| crystal | space group | system | method | remark | result |
|---|---|---|---|---|---|
| bare (111)-oriented iridium surface | - | Si atom (in CH3Cl2Si; bonded to C and 2 Cl, and to Ir of the surface) of reacted SiMeCl3 (split into CH3Cl2Si (on Ir) and Cl (on Ir)), coverage = 0.98/nm2 | RPBE ΔSCF on r2SCAN+rVV10 geometries | not checked against measurements; other products may be lower | core-level Si 2p3/2 binding-energy shift (relative to Si bonded to C and 3 Cl in gaseous SiMeCl3, after adding the adsorbate-free surface's work function) -2.89 eV |
| CH₃C(CH)NC(CH₃)(O)O* dissociation into CH₃C(CH)N* and CH₃C(O)O* on Cu(111) | - | - | harmonic transition-state theory on optB88-vdW//rev-vdW-DF2 | the same calculation in rev-vdW-DF2 missed its lab check on barriers | 200 °C forward rate constant, log10(k/s⁻¹) 9.9; 300 °C forward rate constant, log10(k/s⁻¹) 10.5; 400 °C forward rate constant, log10(k/s⁻¹) 10.9; base-10 logarithm of the per-site reverse rate constant in s⁻¹ at 300 °C and unit coverages 1.8 |
| a-Si₃N₄ with an areal density of 4.3 per nm² for NH₂ and 4.3 per nm² for NH | - | Mo(CO)6 adsorbed on a full inhibitor layer of pivalic acid (bound by tBuCOOH + NH2* → C5H9O2* + NH3; 3.4 per nm²), in-plane cell area 1.16 nm² | transition-state theory on ωB97M-V//r2SCAN+rVV10 | not checked against measurements; one patch of a glass that a learned potential made; the slab has a lower form; with estimated vibrations | log10 k_des (k_des in s⁻¹) for desorption of the intact molecule at 150 °C 12.8 |
| BaPdSb₂ | Cmcm, #63 | relaxed using the r2SCAN functional, a the shortest axis and b the longest | HSE06 + Boltzmann transport with a constant relaxation time | the same calculation in r2SCAN missed its lab check on Hall coefficients for a constant mean free path; without dispersion, so weakly bound layers or chains may lie too far apart; so anisotropic that a polycrystal's value can lie far from the mean | ordinary low-field Hall coefficient RH for B ∥ a at 295 K (negative for electrons) -7.02 ×10⁻¹⁰ m³/C; ordinary low-field Hall coefficient RH for B ∥ b at 295 K (negative for electrons) 2.84 ×10⁻¹⁰ m³/C; ordinary Hall coefficient R0 in the low-field limit (T = 295 K, H ∥ c, negative for electrons) 13.6 ×10⁻¹⁰ m³/C; direction-averaged ordinary low-field Hall coefficient RH at 295 K (negative for electrons) 3.13 ×10⁻¹⁰ m³/C |
| interstitial F in amorphous In-Ga-Zn oxide (In:Ga:Zn = 3:2:1) | - | charge -1, as a fluoride ion, with F bonded to In at 2.14 Å, In at 2.26 Å, Ga at 2.31 Å | r²SCAN | a learned potential made the glass | highest harmonic frequency from a partial Hessian of the defect atoms only 384 1/cm; net Bader charge of that fluorine atom -0.80 e |
| vitreous SiO₂ | - | reaction Si-O + HCl → Si-Cl + H-O of one molecule with one Si-O bond, one site picked for a low-lying product, d(Si–O) = 1.63 Å, ∠Si–O–Si = 143°, attacked Si bound to 4 O, leaving O to 2 Si | r2SCAN+rVV10 | a learned potential made the glass | computed Eg(Γ) before the molecule arrives 6.23 eV; computed Γ-point band gap of the supercell in the pre-reaction complex 6.05 eV; computed electronic gap of the cell at k = 0 in the transition state (TS) 5.31 eV; computed supercell band gap at Γ in the product state 6.00 eV |
| fluorine substituting for oxygen in amorphous indium gallium zinc oxide (In:Ga:Zn = 1:4:1) | - | O site, originally CN = 3 with r(O–Ga) = 1.81, 1.91 Å and r(O–In) = 2.12 Å | HSE | a learned potential made the glass; not checked against measurements; one site in one model | O vacancy filling energy relative to ½F₂ (q = 0 empty, q = +1 filled, EF at the CBM, negative if exothermic) -4.82 eV; O vacancy filling energy relative to ½F₂ (q = +2 empty, q = +1 filled, EF at the CBM, negative if exothermic) -4.09 eV |
| Al | Fm-3m | cleavage through a sheet of Ni on Al sites in the (111) plane, 3.63 Ni per nm² or 1 per 4 primitive cells of the plane, neutral cell, cut between atomic planes 2.30 Å apart | r2SCAN+rVV10 on r2SCAN geometries | the same calculation in r2SCAN missed its lab check | segregation energy per Ni atom from the bulk to the relaxed fracture surface (negative for an embrittler) 0.18 eV; change in relaxed work of separation ΔW_sep/W_sep,0 relative to the pure crystal 4.9 % |
| Cl-for-Si substitution at the (211) twin boundary in C11b WSi₂ | - | 0.85 nm² per solute atom | GGA-PBEsol | not checked against measurements | solute-induced change in the work of separation per solute atom in the Rice-Wang model, lowest-energy site on either fracture surface (negative = embrittling) -3.26 eV |
| reaction SiCl₂I₂(g) → SiClI₂(g) + Cl(g) | - | - | CCSD(T)//ωB97X-D3(BJ) | not checked against measurements | 0 K bond dissociation energy 4.40 eV |
| Mo(CH₂CHCH₂)(CO)* on Mo(321) | - | - | r2SCAN+rVV10//rev-vdW-DF2 | the same calculation in rev-vdW-DF2 missed its lab check | ΔEf [Mo(s), CH₄(g), H₂O(g), H₂(g) reference] 1.87 eV |
| AlHI2 adsorbed on Al/Rh-terminated RhAl(110) | - | - | RPBE//rev-vdW-DF2 | the same calculation in rev-vdW-DF2 missed its lab check; a bond is so stretched that an adsorbate may be little more than its pieces; some starts fell apart, so it may be short-lived | energy of adsorption (negative = exothermic) -1.83 eV; E_form (ref. Al(s), HI(g), H₂(g)) -3.28 eV |
| amorphous-phase InGaZnO₄ | - | O atom (of a hydroxyl; neighbours Ga at 1.95 Å (which has 4 O), In at 2.24 Å (6 O), In at 2.57 Å (5 O); H at 0.969 Å; 0.97 Å from the defect) at interstitial H (charge +1; as a hydroxyl; nearest metals Ga at 2.5 Å, In at 2.6 Å, In at 2.8 Å, Zn at 2.8 Å and Ga at 2.8 Å) | HSE06 ΔSCF on r2SCAN geometries | a learned potential made the glass; without the cell's charged background, about 0.2 eV higher per unit of positive charge | O 1s BE shift vs. mean O BE of the defect-free film 1.88 eV |
| N_O defect in amorphous Ga₂O₃ | - | at the oxygen site whose three bonds to gallium measured 1.85, 1.85 and 1.96 Å before defect formation | HISS | a learned potential made the glass; not checked against measurements, and a related check on crystals missed; one site in one model | O vacancy filling energy relative to ½N₂ (q = 0 empty, q = -1 filled, EF at the CBM, negative if exothermic) -0.39 eV; O vacancy filling energy relative to ½N₂ (q = +2 empty, q = -1 filled, EF at the CBM, negative if exothermic) -2.57 eV |
| D022 Al3Ti(112) / 7 atomic planes of Ta-terminated rock-salt TaN(111) / D022 Al3Ti(112) junction | - | stacking sequence from the bottom, 3:10:3 surface-cell match, coherency strain at most 1.5%, relative azimuthal rotation of close-packed rows between neighbours 28° then 28°, untwinned leads of identical orientation | GGA-PBEsol | the same calculation in r2SCAN missed its lab check; an idealized interface | Wad between TaN and the overlying Al₃Ti 4.08 J m-2 |
| one Pt atom on free-standing graphene with a Stone-Wales defect | - | where it lands, in a periodic sheet of 72 atoms | r2SCAN+rVV10 | - | work function of the atom-bearing side 4.13 eV |